Calculated properties

We ran r²SCAN on Nb₂CrSi₆ (niobium chromium silicide) (C222) and found that its volume per atom is 14 A^3/atom.
We ran PBE on SrY₂Si₂ (strontium yttrium silicide) (P4mm) (+1% uniaxial strain along [001]) and found that its volume per atom is 37 A^3/atom.